Q: What does r2SCAN+rVV10//rev-vdW-DF2 give for the decomposition of chemisorbed or physisorbed N(CH3)2 to surface-bound CH3NCH2 and H on N/Ti-terminated TiN(100) (remark: the same calculation in rev-vdW-DF2 missed its lab check; the saddle has no imaginary mode on a rigid slab; the top lies below the separated reactants or products)?
A: The E_TS − E_IS, with the adsorbed reactant as initial state is 1.04 eV.

Q: What does RPBE//rev-vdW-DF2 give for the reaction Co(tmeda)(CH3)Cl* → Co(tmeda)Cl* + CH3* on Al/Co-terminated CoAl(110) (tmeda: tetramethylethylenediamine) (remark: may include the slab's own magnetism)?
A: The E_TS − E_IS, with the adsorbed reactant as initial state is 0.01 eV.

Q: What does RPBE//rev-vdW-DF2 give for OCHC(O)O* → OC(O)CO* + H* on Cu(111)?
A: The E_TS − E_IS, with the adsorbed reactant as initial state is 1.50 eV.

Q: What does RPBE//rev-vdW-DF2 give for CH3NCH2CHN(CH2)CH3(ads) → CH3NCH2CH(ads) + CH3NCH2(ads) on mixed-terminated (Ni/Si) NiSi(111)?
A: The E_TS − E_IS, with the adsorbed reactant as initial state is 0.87 eV.

Q: What does r2SCAN+rVV10//rev-vdW-DF2 give for CH3NH* dissociation to CH3* + NH* on Mo3Si(110)-Si (remark: the same calculation in rev-vdW-DF2 missed its lab check)?
A: The E_TS − E_IS, with the adsorbed reactant as initial state is 2.08 eV.

Q: What does rev-vdW-DF2 give for CH3CH2C(O)CHCHCHCH* → CH3CH2C(O)CHCHCHC* + H* on Ru(0001) (remark: this method missed its lab check)?
A: The E_TS − E_IS, with the adsorbed reactant as initial state is 0.35 eV.

Q: What does optB88-vdW//rev-vdW-DF2 give for the reaction Ir(Cp)* → Ir* + (Cp)* on Si-terminated IrSi(011) (axes b < a < c) (remark: the same calculation in rev-vdW-DF2 missed its lab check; a much lower path may exist; DFT didn't follow the whole path)?
A: The E_TS − E_IS, with the adsorbed reactant as initial state is 1.76 eV.

Q: What does r2SCAN+rVV10//rev-vdW-DF2 give for CH3C(CH)OH* → CH3C(CH)O* + H* on Ir(111) (remark: the same calculation in rev-vdW-DF2 missed its lab check)?
A: The E_TS − E_IS, with the adsorbed reactant as initial state is 0.66 eV.

Task: estimate the RPBE//rev-vdW-DF2 result for the reaction Ta(N(CH3)2)3(NH3)* → Ta(N(CH3)2)3(NH2)* + H* on N-terminated ε-TaN(10-11).
Answer: E_TS − E_IS, with the adsorbed reactant as initial state 0.49 eV

Q: What does r2SCAN+rVV10//rev-vdW-DF2 give for the reaction cyclo[C(CH2CH3)CH2CH2CHCH]* → EtCpH* + H* on Rh(111) (EtCpH: 1-ethylcyclopentadiene) (remark: the same calculation in rev-vdW-DF2 missed its lab check; the slab's lower magnetic state isn't used)?
A: The E_TS − E_IS, with the adsorbed reactant as initial state is 0.36 eV.

Q: What does RPBE//rev-vdW-DF2 give for the reaction MoOBr2* → MoBr2* + O* on Mo(111)?
A: The E_TS − E_IS, with the adsorbed reactant as initial state is 0.55 eV.

Q: What does optB88-vdW//rev-vdW-DF2 give for the reaction chain-C6* → 2 CCC* on Si-terminated C54-TiSi2(111) (chain-C6: a chain of bare carbon atoms) (remark: the same calculation in rev-vdW-DF2 missed its lab check; the surface itself rearranges; a much lower path may exist)?
A: The E_TS − E_IS, with the adsorbed reactant as initial state is 1.73 eV.